DFT results

[B2GP-PLYP-D3(BJ)//ωB97X-D3(BJ)] gas-phase dissociation Ru(MeCp)(NH2) → Ru(MeCp) + NH2 (remark: not checked against measurements): BDE(0 K) = 4.06 eV
[r²SCAN+rVV10] polar orthorhombic ZrO2 with Sn substituting for 3.12% of the cations, fully relaxed Zr31SnO64 supercell, one special quasi-random structure: mean static dielectric constant at fixed strain = 25.0, ε11^S (static, a = long axis) = 21.1, static relative permittivity εr along the b axis at constant strain = 26.7, low-frequency dielectric constant along [001], the polar axis, at constant strain = 27.1